Computed values

* Li as an interstitial at the interface of SiO2 on Si(001), abrupt model, 1.69×10¹⁴ per cm²: r2SCAN meta-GGA (remark: energies inside the insulator are largely the cost of charging the slab; a lone dopant may differ; an idealized interface; this method failed its lab check) E_rel of an interstitial in bulk Si vs. the main interface site 0.90 eV, energy of an interstitial at the interface relative to the main interface site 0.00 eV, interstitial energy in the SiO2 interior with respect to the main interface site 1.28 eV
* IrO2(101) [P42/mnm]/GeTe(110) [Fm-3m] junction: r²SCAN+rVV10 (remark: this method failed a lab check: work of separation) work of separation (WoS) 1.67 J/m^2
* Cu(110) [Fm-3m]/Bi2Sn2O7(110) [Fd-3m] junction: r²SCAN+rVV10 shortest distance across the interface 1.97 Å, potential step due to the interface dipole 0.28 eV
* Fm-3m Rh2P(100) on P4/mbm Mo3B2(100): r²SCAN+rVV10 work of separation (WoS) 5.22 J/m^2, shortest distance across the interface 2.09 Å, Φ(film) − Φ(substrate) 0.10 eV